| crystal | space group | case | functional | remark | result |
|---|---|---|---|---|---|
| O interstitial near SiO2 on polar-face 4H-SiC | - | 3.9 Å into a-SiO2 from interface 2 (C-face 4H-SiC(000-1)/SiO2), coordinated by 2 Si in charge state 0, by 2 Si in charge state -2 | DFT-HSE06 | one site in one model; its rebonding leaves an atom further out short of a bond; the defect moves or rebonds away from this site | net magnetic moment (spin only) in charge state -1 1 Bohr magnetons; O–Si bond length, the shortest bond of the O atom, in charge state -1 1.577 Å; q_IAO(O), charge state -1 -0.93 e; max. Hirshfeld spin per atom (C, q = -1) 0.60 Bohr magnetons |
| amorphous Hf2Si2O5N2 | - | reaction Hf-N + H2 → Hf-H + H-N of one molecule with one Hf-N bond, at one 2.22 Å bond picked as typical, with the attacked Hf bonded to 3 O and 4 N, and the leaving N to 4 Hf at angles of 94°, 112° and 113° to the bond | PBE0-D3(BJ) on r2SCAN+rVV10 geometries | the same calculation in r2SCAN+rVV10 missed its lab check on reaction energies; a learned potential made the glass; other bonds change too; the search is unsure in glasses with a metal; the attacked bond doesn't fully break; includes a lasting rearrangement of the glass | reaction energy relative to the gas-phase molecule and the pristine glass (negative = exothermic) 1.26 eV |
| In-atom interstitial in amorphous SiCN:H film material with hydrogen concentration of 21 at.% | - | net charge +1, mean of the cells | r2SCAN+rVV10 on r2SCAN geometries | not checked against measurements; the glass is a bond-switching model; the guest binds to a flaw of the glass in some cells; the glass settles at the lowest site, which raises the barrier; a lower path may be missing | ΔE‡ for 10 Å migration from the lowest-energy site 3.07 eV |
| a-InGaZnO (In:Ga:Zn = 4:2:3) | - | O atom (bonded to 2 In and 1 Ga; to 2 In, 1 Ga and 1 Zn without the defect; 2.51 Å from the defect) at an O vacancy (charge +2; the missing O was bonded to 4 In; nearest metals In at 2.3 Å, In at 2.5 Å, In at 2.6 Å, Zn at 3.2 Å and In at 3.4 Å) | DFT-r2SCAN | such values missed their lab check; a learned potential made the glass | ¹⁷O NMR quadrupolar coupling parameter C_Q 5.02 MHz; electric field gradient asymmetry parameter 0.30 |
| Ga vacancy near the Si3N4/Al0.25Ga0.75N interface, polar faces | - | 0.7 Å deep in Al0.25Ga0.75N, measured from interface 1 (metal-polar (0001) face of Al0.25Ga0.75N against Si3N4), 4 N neighbours | DFT-HSE06 | one site in one model; this method missed its lab check | ET,vert(-2→-3) − EV(Al0.25Ga0.75N) 3.71 eV; E(q = -3, geometry of q = -2) − E(q = -3, relaxed geometry) 0.88 eV; ET,vert(-3→-2) − EV(Al0.25Ga0.75N) 2.09 eV; E(q = -2, geometry of q = -3) − E(q = -2, relaxed geometry) 0.74 eV; mass-weighted displacement ΔQ between charge states -2 and -3 1.3 amu^½ Å |
| fluorinated anatase TiO2(101), with 5.2 terminal F and 5.2 bridging F per nm², after replacing 1.7 O per nm² by 2 F each | - | reaction O(surface) + F2(g) → 2 F(surface) + 1/2 O2(g), 1.16 nm² cell | rev-vdW-DF2//r2SCAN+rVV10 | not checked against measurements; a rebuilt layer, which a real surface needn't reach | mean differential reaction energy over the range from zero to this coverage -3.63 eV |
| alpha-quartz GeO2 | - | germanium vacancy defect, μ_tot(q = 0) = 0 μB, μ_tot(q = -1) = 1 μB, q = 0 in a metastable atomic configuration | DFT-HSE06 | a lower electronic state was found; it has rearranged away from the named sites; one charge is never the lowest (negative U); one vibration describes it poorly; such values missed their lab check | electron–phonon coupling strength (Huang–Rhys factor) in charge state 0, from the geometry of charge state -1 97; accepting-mode phonon energy ħΩ for charge state 0, along the 0/-1 configuration coordinate 38 meV; accepting-mode phonon energy ħΩ for charge state -1, along the 0/-1 configuration coordinate 53 meV |
| Si0.5Ge0.5(100) with OH on each dimer's Si and H on its Ge, on alternate sides of the row, with adsorbed C2H4 | - | coverage 0.82 per nm², reacted: 1 of its C on 1 Si, 1 of its C on 1 Ge, inserted into a surface bond, and in the surface 1 Ge-Si bond opened | ωB97M-V//r2SCAN+rVV10 | not checked against measurements; one random arrangement of the alloy; other products may be lower | reactive adsorption energy from the gas (negative if exothermic) -1.32 eV |
| H-decorated N_Si near the interface of SiO2 on Si(001), interface model 2 | - | 8.3 angstroms inside the silicon from interface 1 | DFT-r2SCAN | one site in one model; the passivant doesn't stay bonded at the defect; not checked against measurements | passivation reaction energy ΔEr (products minus reactants, H2 molecules as the atom reservoir, EF at mid-gap of Si) -0.63 eV |
| diamond cubic Si | Fd-3m | Al on Si's site next to B on Si's site, net spin 1 μB at charge -1 and 0 μB at charge -2 | DFT-HSE06 | the pair isn't bound at some charges | mass-weighted displacement ΔQ between charge states -1 and -2 0.95 amu^½ Å; largest atom displacement on changing charge state, -1/-2 0.10 Å |
| a-InGaZnO (In:Ga:Zn = 1:2:1) | - | O atom (bonded to 1 In, 2 Ga and 1 Zn; 2.87 Å from the defect) at interstitial H (charge -1; as a hydroxyl; nearest metals Zn at 2.3 Å, Ga at 2.6 Å, In at 2.7 Å, In at 2.7 Å and In at 2.8 Å) | DFT-r2SCAN | not checked against measurements; a learned potential made the glass; metals trap two of the electrons, and in HSE06 such forms are almost never as stable as charge +1; includes a lasting rearrangement of the glass; without the cell's charged background, about 0.2 eV higher per unit of positive charge; with the core hole its sign may differ | O 1s XPS binding energy shift (initial-state approximation) referenced to the mean of all O sites in the defect-free film 0.71 eV; defect-induced initial-state shift in the O 1s binding energy of the same atom 0.09 eV |
| monoclinic ZrO2 | - | substitutional scandium impurity at the zirconium site next to a substitutional carbon impurity at the oxygen site, charge 0, spin 1/2, on the O site with 3 Zr at a mean 2.09 Å, about C1 symmetry, nucleus: C with 1 O at 1.41 Å, 3 Zr at 2.22 to 2.81 Å and 1 Sc at 2.30 Å, part of the defect and with the most spin | DFT-HSE06 | this charge is never the stable one | isotropic HFCC for ¹³C 73.5 MHz; axial component b of the carbon-13 hyperfine tensor (A∥ = a + 2b) 58.6 MHz; net unpaired spin inside the atomic Voronoi polyhedron 0.637 electrons; s-orbital spin population in the atom's PAW sphere 0.021 electrons; p-projected spin magnetization within the atom's PAW sphere 0.321 electrons |
| CaTiO3-based perovskite alloy with 4 Nd on the Ca sublattice and 4 Al on the Ti sublattice per 8 formula units | - | single quasirandom atomic arrangement, relaxed to σij = 0 | DFT (LDA) | not checked against measurements; the perovskite cell's tilts and polarity may come from its cation order | E − 0.5 E(perovskite CaTiO3) − 0.5 E(perovskite NdAlO3) 66.9 meV per formula unit |
| hydroxyl-terminated MgO(111) slab with 13.1 bridging OH per nm², modified by substituting Br for 6.6 OH per nm² | - | A = 0.92 nm² per surface cell | rev-vdW-DF2//r2SCAN+rVV10 | a rebuilt layer, which a real surface needn't reach | E_vac(modified) − E_vac(unmodified), each relative to the potential deep in the slab 4.29 eV |
| bixbyite In2O3 | Ia-3 | Cr on In's site, C2-symmetric In site, neutral, 3 unpaired electrons | DFT-r2SCAN | - | Cr-O bond length (2 nearest O atoms) 2.03 Å; stretching force constant between chromium and each of its 2 nearest oxygen atoms 3.3 eV/Å²; distance from Cr to each of its 3rd to 4th closest O neighbors 2.07 Å; k_stretch(Cr–O) for the 3rd–4th nearest O 2.2 eV/Å²; chromium–oxygen separation for the 5th to 6th closest neighbouring oxygen atoms 2.08 Å; k_stretch(Cr–O) for the 5th–6th nearest O 1.4 eV/Å² |
| oxidation by aqueous H2O2 plus NH3 of the Si-Si back bond of Si(OH)-Si at a corner of an H-capped Si10 cluster ((111) model) | - | 3 additional explicit water molecules, 1 M preassociated etchant, stepwise oxidation | PBE0-D3(BJ)/SMD//B3LYP-D4 | this method missed its lab check | ΔG(separated reactants → reactant complex) at 25 °C 6.8 kJ/mol; Gibbs free energy of the first transition state (Si-O bond formation) relative to the separated reactants at 25 °C 46.0 kJ/mol; Gibbs free energy of the first intermediate (adduct) relative to the separated reactants at 25 °C 37.2 kJ/mol; Gibbs free energy of the second intermediate (bond cleaved, new group on the central atom) relative to the separated reactants at 25 °C 66.4 kJ/mol; product-complex free energy at 25 °C, referenced to the free reactants -466.7 kJ/mol |
| Si3Ge (P-4m2) with a substitutional Ga concentration of 1.9×10²⁰/cm³ (1.56% of Ge lattice sites) | - | ordered alloy, neutral dopants in a periodic supercell, undoped r2SCAN lattice parameters, without SOC | TASK on r2SCAN geometries | the same calculation in HSE06 missed its lab check | optical hole mass with EF shifted rigidly in the undoped host bands to give the same hole count 0.286 m0; unscreened Drude plasma frequency of the pure host with equivalent rigid-band hole doping 0.952 eV |
| Rh | Fm-3m | randomly distributed Ru_Rh substitutional defects, N_defects/N_sites = 12.0/100 | DFT-PBEsol | - | typical dNN(Ru–Ru) 2.64 Å; typical dNN(Ru→Rh) 2.64 Å; typical dNN(Rh–Rh) 2.65 Å |
| As2Se3 with an amorphous structure | - | reaction Se-Se + H2O → Se-OH + H-Se of one molecule with one Se-Se bond, minimum encountered when sampling such bonds | rev-vdW-DF2 on r2SCAN+rVV10 geometries | the same calculation in r2SCAN+rVV10 missed its lab check on reaction energies; a learned potential made the glass | reaction energy relative to the gas-phase molecule and the pristine glass (negative = exothermic) 0.87 eV |
| silyl-transfer reaction MoOF4 + Si2Cl6 → MoO(SiCl3)F3 + SiCl3F in the gas phase | - | - | transition-state theory with Eckart tunneling on r2SCAN-D4//ωB97X-D3(BJ) | not checked against measurements | log10 k_HPL at 100 °C (k in cm³/molecule/s) -36.1; log10 k_HPL at 200 °C (k in cm³/molecule/s) -31.7; log10 k_HPL at 300 °C (k in cm³/molecule/s) -28.8; log10 k_HPL at 400 °C (k in cm³/molecule/s) -26.7 |
| β-Si3N4(0001) with 6.0 NH2 and 6.0 NH per nm² | - | reaction N-H* + VO(OiPr)3 → N-VO(OiPr)2* + iPrOH (first ligand exchange), 1.50 nm² cell | transition-state theory on HSE06-D3(BJ)//r2SCAN+rVV10 | r2SCAN+rVV10 missed its lab check on barriers | log10 of the rate constant in s⁻¹ from the adsorbed state at 100 °C -1.6; log10 of the rate constant in s⁻¹ from the adsorbed state at 200 °C 1.4; log10 of the rate constant in s⁻¹ from the adsorbed state at 300 °C 3.3; log10 of the rate constant in s⁻¹ from the adsorbed state at 400 °C 4.7 |
| GaAlSb2 | P-4m2 | Nb on Al's site, an ordered alloy | DFT-HSE06 | - | sole stable charge state 0.00 e |
| free-standing 2H-phase WSe2 monolayer with one Se atom replaced by OH2 | - | - | rev-vdW-DF2 | the same atoms are lower as another defect; not checked against measurements | formation energy when neutral (from O2 gas, H2 gas and solid Se) 0.05 eV |
| unpassivated β-Ga2O3 (010) surface | - | etch step CH3F(g) → CH3 (on 1 O) + F (on 2 Ga), with the surface's Ga-O parted (CH3F breaking its C-F bond), 1.37 nm² slab model | r2SCAN+rVV10 | the surface is metastable, as it has a lower form | outward supercell dipole with surface-bound products minus that of the starting surface 0.26 e Å |